Computed values

compound & space group & method & remark & conduction-band effective mass [m_0] \\
\hline
SnHfS4 & C2/c, monoclinic & DFT-PBE & doubtful & 0.56 \\